First-principles data

Formula & Symmetry & Case & Theory & Remark & Result \\
\hline
amorphous In-Ga oxide (In:Ga = 1:5) & - & In atom (bonded to 6 O at 2.05 to 2.54 Å), defect-free, quenched sample 2 & LAK on r2SCAN geometries & such values missed their lab check, which had only other elements; a learned potential made the glass & quadrupole coupling constant C_Q of ¹¹⁵In -249 MHz \\
AlHf & Cmcm & vacancy on the Al sublattice (V_Al) & PBEsol + transition-state theory with r2SCAN vibrations & the same calculation in r2SCAN missed its lab check on diffusion in compounds; a lower path may exist & log10 of the defect diffusion coefficient along the b axis in cm²/s at 300 °C -44.4 \\
H-terminated Si(100)-(2×1) with one H per dimer atom & - & reaction Si-H* + TaCl5 → Si-TaCl4* + HCl (ligand exchange on a hydrogen-ended surface), 1.18 nm² cell & HSE06-D3(BJ)//r2SCAN+rVV10 & its k-points omit Γ, so the gap may be too wide & computed thin-slab Eg including surface states prior to reaction 2.12 eV; top of the slab's occupied states referenced to vacuum before the step -5.50 eV; E_LUMO of the slab vs. vacuum (before the step) -3.38 eV; computed gap between the highest occupied and lowest unoccupied levels of the thin slab at the transition state (surface states included) 1.68 eV; computed thin-slab band gap including surface states after the reaction and removal of any gaseous product 1.74 eV; highest occupied level of the slab relative to the vacuum level after the reaction and removal of any gaseous product -5.54 eV \\
gas-phase reaction CH3CH(CH3)NCHCH3 → CH3CHCH2 + CH3CHNH & - & - & ωB97M(2)//PBE0-D3(BJ) & the same calculation in ωB97M-V missed its lab check on main-group barriers & activation enthalpy ΔH‡ at 298 K, one step 287.9 kJ/mol \\